With PBEsol ΔSCF on HSE06 geometries, we obtain for a Hf atom (bonded to 6 O at 1.97 to 2.73 Å; 2.1 Å from the defect's centre; 4.8 Å into the amorphous HfO2 from the other interface) at an O vacancy (charge +1; spin moment 1 μB; 5.5 Å into the amorphous HfO2 from the interface) in a stack of amorphous HfO2/amorphous SiO2 heterostructure (remark: atoms' shifts narrowly missed their lab check; one small model of the interface; the frozen core made Hf's shifts 21% too large in test molecules) an initial-state Hf 4f binding energy shift relative to the same atom in the defect-free structure of 0.23 eV and a Hf 4f ΔBE, final-state part (with defect minus without, same atom) of -0.35 eV.